DFT results

Crystal	Space group	Case	Theory	Remark	net reaction energy per atom removed [eV]
HfF4(100)	-	reaction Hf* + 4 F* + 2 Hdmae(g) → Hf vacancy + HfF2(dmae)2(g) + 2 HF(g) (dmae = 2-dimethylaminoethoxide) at a top Hf atom (originally bonded to 6 F), 1.52 nm² cell	r2SCAN+rVV10	this method missed its lab check on which materials etch	3.25
bulk SnF4	I4/mmm	etch reaction SnF4(s) + 2 CH3COOH(g) → SnF2(CH3COO)2(g) + 2 HF(g)	r2SCAN+rVV10	-	1.37
ZnF2(101) surface	-	reaction Zn* + 2 F* + 2 Hhfac(g) → Zn vacancy + Zn(hfac)2(g) + 2 HF(g) at a top Zn atom (originally bonded to 5 F), periodic surface cell, 1.32 nm² in area	ωB97M-V//r2SCAN+rVV10	r2SCAN+rVV10 missed its lab check on which materials etch; a structure isn't fully relaxed	2.28
(110)-oriented rutile GeO2 with a bare surface	-	reaction Ge* + 4 Hhfac(g) → Ge vacancy holding 4 H + Ge(hfac)4(g) at a top Ge atom (originally bonded to 5 O), periodic surface cell, 1.43 nm² in area	HSE06-D3(BJ)//r2SCAN+rVV10	r2SCAN+rVV10 missed its lab check on which materials etch; sensitive to the slab's thickness	-0.60
elemental Fe in bulk form	Im-3m	etch reaction Fe(s) + Hhfac(g) → Fe(hfac)(g) + 0.5 H2(g)	RPBE//r2SCAN+rVV10	only r2SCAN+rVV10 has a lab check's verdict; another spin state is close in energy	2.45
fluorinated monoclinic HfO2(-111), with 18.3 F per nm²	-	reaction Hf* + 4 F* + 2 CH3OH(g) → Hf vacancy + HfF2(OCH3)2(g) + 2 HF(g) at a top Hf atom (originally bonded to 6 F; already out on the surface, 6.3 Å from its lattice site), in a rebuilt form of the surface, 1.31 nm² cell	RPBE//r2SCAN+rVV10	r2SCAN+rVV10 missed its lab check on which materials etch; the surface has many rebuilt forms, and lower ones may exist; the surface is metastable, as it has a lower form	1.82
ScF3 (bulk)	Pm-3m	etch reaction ScF3(s) + 2 C2H6(g) → ScF(C2H5)2(g) + 2 HF(g)	HSE06-D3(BJ)//r2SCAN+rVV10	only r2SCAN+rVV10 has a lab check's verdict	8.80
defective α-AlF3(01-12) surface with one AlF3 added as an ad-unit	-	reaction Al* + 3 F* + Hacnac(g) → AlF2(acnac)(g) + HF(g) (acnac = 4-iminopent-2-en-2-olate) at the added Al atom (originally bonded to 5 F), periodic surface cell, 1.92 nm² in area	RPBE//r2SCAN+rVV10	r2SCAN+rVV10 missed its lab check on which materials etch	1.03
bulk SnO2	P42/mnm	etch reaction SnO2(s) + 4 Htfac(g) → Sn(tfac)4(g) + 2 H2O(g) (tfac = trifluoroacetylacetonate)	ωB97M-V//r2SCAN+rVV10	only r2SCAN+rVV10 has a lab check's verdict	0.69
β-ZrF4(100) with one added ZrF4 unit	-	reaction Zr* + 4 F* + 4 H2O(g) → Zr(OH)4(g) + 4 HF(g) at the added Zr atom (originally bonded to 6 F), 1.54 nm² cell	RPBE//r2SCAN+rVV10	r2SCAN+rVV10 missed its lab check on which materials etch	2.29
(01-12) GaF3 at the fivefold site	-	reaction Ga* + 3 F* + en(g) → Ga vacancy + GaF3(en)(g) (en = ethylenediamine) at a top Ga atom (originally bonded to 5 F), periodic surface cell, 2.01 nm² in area	r2SCAN+rVV10	not checked against measurements	2.59
LiF(100) surface	-	reaction Li* + F* + Hdmae(g) → Li vacancy + Li(dmae)(g) + HF(g) (dmae = 2-dimethylaminoethoxide) at a top Li atom (originally bonded to 5 F), periodic surface cell, 1.18 nm² in area	ωB97M-V//r2SCAN+rVV10	r2SCAN+rVV10 missed its lab check on which materials etch	4.43
CuCl (bulk)	F-43m	etch reaction CuCl(s) + TMEDA(g) → CuCl(TMEDA)(g) (TMEDA = tetramethylethylenediamine)	rev-vdW-DF2//r2SCAN+rVV10	only r2SCAN+rVV10 has a lab check's verdict	0.13
NiF2 (bulk)	P42/mnm	etch reaction NiF2(s) + 2 HCOOH(g) → Ni(HCOO)2(g) + 2 HF(g)	r2SCAN+rVV10	another spin state is close in energy	2.73
LaCl3(10-10) surface	-	reaction La* + 3 Cl* + HCOOH(g) → La vacancy + LaCl2(HCOO)(g) + HCl(g) at a top La atom (originally bonded to 8 Cl), periodic surface cell, 1.96 nm² in area	r2SCAN+rVV10	this method missed its lab check on which materials etch	4.70
α-PdCl2(110)	-	reaction Pd* + 2 Cl* + H(Me2amd)(g) → Pd vacancy + PdCl(Me2amd)(g) + HCl(g) (Me2amd = N,N'-dimethylacetamidinate) at a top Pd atom (originally bonded to 4 Cl), 1.55 nm² cell	rev-vdW-DF2//r2SCAN+rVV10	r2SCAN+rVV10 missed its lab check on which materials etch	3.94
BaF2 (bulk)	Fm-3m	etch reaction BaF2(s) + 2 H2(g) → BaH2(g) + 2 HF(g)	rev-vdW-DF2//r2SCAN+rVV10	only r2SCAN+rVV10 has a lab check's verdict	8.52
amorphous HfF4	-	reaction Hf* + 4 F* + 4 CH3OH(g) → Hf vacancy + Hf(OCH3)4(g) + 4 HF(g) at a top Hf atom (originally bonded to 6 F), periodic surface cell, 1.39 nm² in area	rev-vdW-DF2//r2SCAN+rVV10	r2SCAN+rVV10 missed its lab check on which materials etch; one site of one small amorphous model	4.00